Calculated properties

[r2SCAN shifted to the HSE06 gap] rhombohedral Ra4ScWReO12 (R3m, #160): absorption threshold for vertical transitions at α = 1 μm⁻¹ = 3.45 eV, computed excess of the optical onset over the energy gap = 0.17 eV, absorption threshold for vertical transitions at α = 10 μm⁻¹ = 3.71 eV, direct contribution to the absorption coefficient at 589 nm = 0.00 per μm, ideal PCE at 0.5 μm absorber thickness (direct transitions only) = 1.5 %
[r2SCAN shifted to the HSE06 gap] K2Mg(NH2)4 (P21/c): absorption threshold for vertical transitions at α = 1 μm⁻¹ = 4.25 eV, computed excess of the optical onset over the energy gap = 0.29 eV, absorption threshold for vertical transitions at α = 10 μm⁻¹ = 6.05 eV, direct contribution to the absorption coefficient at 589 nm = 0.00 per μm, ideal PCE at 0.5 μm absorber thickness (direct transitions only) = 0.0 %
[r2SCAN shifted to the HSE06 gap] MnGa2Se3S (P1): absorption threshold for vertical transitions at α = 1 μm⁻¹ = 2.93 eV, computed excess of the optical onset over the energy gap = 0.09 eV, absorption threshold for vertical transitions at α = 10 μm⁻¹ = 3.35 eV, direct contribution to the absorption coefficient at 589 nm = 0.00 per μm, ideal PCE at 0.5 μm absorber thickness (direct transitions only) = 5.4 %
[r2SCAN+rVV10 shifted to the HSE06 gap] monoclinic C2H2BNF4 (P21, #4): absorption threshold for vertical transitions at α = 1 μm⁻¹ = 8.05 eV, computed excess of the optical onset over the energy gap = 0.12 eV, absorption threshold for vertical transitions at α = 10 μm⁻¹ = 8.45 eV, direct contribution to the absorption coefficient at 589 nm = 0.00 per μm, ideal PCE at 0.5 μm absorber thickness (direct transitions only) = 0.0 %
[r2SCAN shifted to the HSE06 gap] orthorhombic CsTl2MgF5 (Immm, #71): absorption threshold for vertical transitions at α = 1 μm⁻¹ = 4.89 eV, computed excess of the optical onset over the energy gap = 0.11 eV, absorption threshold for vertical transitions at α = 10 μm⁻¹ = 5.03 eV, direct contribution to the absorption coefficient at 589 nm = 0.00 per μm, ideal PCE at 0.5 μm absorber thickness (direct transitions only) = 0.0 %
[r2SCAN+U shifted to the HSE06 gap] triclinic Fr3CoF6 (P-1, #2): absorption threshold for vertical transitions at α = 1 μm⁻¹ = 4.24 eV, computed excess of the optical onset over the energy gap = 0.06 eV, absorption threshold for vertical transitions at α = 10 μm⁻¹ = 5.28 eV, direct contribution to the absorption coefficient at 589 nm = 0.00 per μm, ideal PCE at 0.5 μm absorber thickness (direct transitions only) = 0.0 %
[r2SCAN shifted to the HSE06 gap] tetragonal SrCaH2Cl2 (P4mm, #99): absorption threshold for vertical transitions at α = 1 μm⁻¹ = 5.04 eV, computed excess of the optical onset over the energy gap = 0.04 eV, absorption threshold for vertical transitions at α = 10 μm⁻¹ = 6.02 eV, direct contribution to the absorption coefficient at 589 nm = 0.00 per μm, ideal PCE at 0.5 μm absorber thickness (direct transitions only) = 0.0 %
[r2SCAN+rVV10 shifted to the HSE06 gap] tetragonal Na2Tl3I3Br2 (I4/mmm, #139): absorption threshold for vertical transitions at α = 1 μm⁻¹ = 3.04 eV, computed excess of the optical onset over the energy gap = 0.12 eV, absorption threshold for vertical transitions at α = 10 μm⁻¹ = 3.82 eV, direct contribution to the absorption coefficient at 589 nm = 0.00 per μm, ideal PCE at 0.5 μm absorber thickness (direct transitions only) = 3.8 %
[r2SCAN+rVV10 shifted to the HSE06 gap] orthorhombic Rb5SbO4Br2 (Amm2, #38): absorption threshold for vertical transitions at α = 1 μm⁻¹ = 4.34 eV, computed excess of the optical onset over the energy gap = 0.48 eV, absorption threshold for vertical transitions at α = 10 μm⁻¹ = 5.13 eV, direct contribution to the absorption coefficient at 589 nm = 0.00 per μm, ideal PCE at 0.5 μm absorber thickness (direct transitions only) = 0.0 %
[r2SCAN shifted to the HSE06 gap+SOC] NaPbF3 (R3c): absorption threshold for vertical transitions at α = 1 μm⁻¹ = 5.48 eV, computed excess of the optical onset over the energy gap = 0.10 eV, absorption threshold for vertical transitions at α = 10 μm⁻¹ = 5.67 eV, direct contribution to the absorption coefficient at 589 nm = 0.00 per μm, ideal PCE at 0.5 μm absorber thickness (direct transitions only) = 0.0 %
[r2SCAN+U shifted to the HSE06 gap] trigonal FrFeCr2O8 (P-3, #147): absorption threshold for vertical transitions at α = 1 μm⁻¹ = 3.47 eV, computed excess of the optical onset over the energy gap = 0.22 eV, absorption threshold for vertical transitions at α = 10 μm⁻¹ = 3.68 eV, direct contribution to the absorption coefficient at 589 nm = 0.00 per μm, ideal PCE at 0.5 μm absorber thickness (direct transitions only) = 1.6 %
[r2SCAN shifted to the HSE06 gap] tetragonal NaTlCu2F8 (I422, #97): absorption threshold for vertical transitions at α = 1 μm⁻¹ = 4.45 eV, computed excess of the optical onset over the energy gap = 0.14 eV, absorption threshold for vertical transitions at α = 10 μm⁻¹ = 4.74 eV, direct contribution to the absorption coefficient at 589 nm = 0.00 per μm, ideal PCE at 0.5 μm absorber thickness (direct transitions only) = 0.0 %
[r2SCAN+rVV10 shifted to the HSE06 gap] rhombohedral Na2TbInCl6 (R3, #146) (remark: 4f levels left out): absorption threshold for vertical transitions at α = 1 μm⁻¹ = 4.60 eV, computed excess of the optical onset over the energy gap = 0.00 eV, absorption threshold for vertical transitions at α = 10 μm⁻¹ = 4.72 eV, direct contribution to the absorption coefficient at 589 nm = 0.00 per μm, ideal PCE at 0.5 μm absorber thickness (direct transitions only) = 0.0 %
[r2SCAN shifted to the HSE06 gap] tetragonal RbK(OH)2 (I4/m, #87): absorption threshold for vertical transitions at α = 1 μm⁻¹ = 5.90 eV, computed excess of the optical onset over the energy gap = 0.14 eV, absorption threshold for vertical transitions at α = 10 μm⁻¹ = 6.97 eV, direct contribution to the absorption coefficient at 589 nm = 0.00 per μm, ideal PCE at 0.5 μm absorber thickness (direct transitions only) = 0.0 %
[r2SCAN+rVV10 shifted to the HSE06 gap] monoclinic K3SmDy2S6 (C2/m, #12) (remark: 4f levels left out): absorption threshold for vertical transitions at α = 1 μm⁻¹ = 3.83 eV, computed excess of the optical onset over the energy gap = 0.64 eV, absorption threshold for vertical transitions at α = 10 μm⁻¹ = 3.93 eV, direct contribution to the absorption coefficient at 589 nm = 0.00 per μm, ideal PCE at 0.5 μm absorber thickness (direct transitions only) = 0.2 %
[r2SCAN+U shifted to the HSE06 gap] monoclinic CsRb2UCl6 (P21/c, #14): absorption threshold for vertical transitions at α = 1 μm⁻¹ = 3.28 eV, computed excess of the optical onset over the energy gap = 0.40 eV, absorption threshold for vertical transitions at α = 10 μm⁻¹ = 3.35 eV, direct contribution to the absorption coefficient at 589 nm = 0.00 per μm, ideal PCE at 0.5 μm absorber thickness (direct transitions only) = 2.0 %